- Pb3SSe2 in Immm, no. 71: DFT-PBE unit cell dimension a 4.344 Å, b 6.156 Å, c-axis length 13.04 Å
- SiSn in R3m, no. 160, Bi on the Sn site (BiSn) (next to 4 Sn), substitution level 1/16: MACE-MPA-0 (machine-learned potential) ΔE_sub 0.45 eV
- Mg4AsCl5 in P-62m, no. 189: DFT (LDA) formation enthalpy -1.59 eV per atom
- Mg3Zn2O5 in I4/mmm, no. 139: DFT-PBEsol computed widest DOS gap near the Fermi level E_F 2.177 eV, computed HOMO-LUMO energy gap ΔE_HL 2.177 eV
- T2-MgAl2C2 in P-3m1, no. 164, neutral Al monovacancy (VAl), 30-atom simulation cell, with respect to the elemental phases: PET-OMat-S (machine-learned potential) E_f 4.51 eV
- FeSb2 in Pnnm, no. 58, (001) surface, 6.6 Å thick film: PET-OMat-S (machine-learned potential) E_surf 0.91 J m-2
- Ag2PdSn in Pmmn, no. 59, (100) surface, 4.7 Å thick film: DFT-r2SCAN E_surf 0.82 J m-2
- Mo3CrN4 in P-6m2: DFT-PBEsol lowest optical-branch frequency at the BZ center (negative for an imaginary mode) 114.6 1/cm
- TaWGe2Si2 in Amm2, no. 38: PET-MAD-S 1.6 (machine-learned potential) G_VRH 138.9 GPa, isotropic Young's modulus in the Voigt–Reuss–Hill (VRH) scheme 324.8 GPa, Poisson's ratio from the Hill-averaged bulk and shear moduli 0.170, longitudinal sound speed in the polycrystalline material 5.718 km/s, speed of sound (shear waves, polycrystal) 3.607 km/s, Debye temperature from elastic wave velocities 482.7 K
- Si3GeSn2 in I-4m2, (100) surface, 8.3 Å film, hydrogen-capped: DFT-PBEsol computed E_g^dir 0.831 eV
- Cd3S2Se in Cm, neutral Cd vacancy (site 5 of 6), 36-atom cell: DFT-PBEsol (remark: doubtful) net spin magnetization integrated over the cell 0.306 μB, maximum spin magnetic moment on a single atom 0.073 μB
- BiSbSeTe2 in C2/m: MACE-MPA-0+D3(BJ) (machine-learned potential) V/N 31.1 Å3/atom
- Al4PAs3 in Amm2, no. 38, Sb on the As site (SbAs) (site 2 of 2), substitution level 1/12: DFT-PBE (remark: doubtful: it includes the strain energy of another functional's geometry) ΔE_sub 0.97 eV
- GeSb2Te4 in R-3m, no. 166, Bi on the Sb site (BiSb), substitution level 1/8: DFT-PBEsol ΔE_sub -0.02 eV
- OsZr in Pm-3m, no. 221, neutral Zr monovacancy (VZr), supercell size: 32 atoms: rev-vdW-DF2 average DOS within approximately ±0.4 eV of the Fermi level 0.323 states/eV per atom
- In2GaP3 in I-4m2, Ge substituting for Ga, under -1% of biaxial strain in the (001) plane (on the ordered crystal's own axes), 1 in 5: DFT-PBEsol ΔE_sub 1.46 eV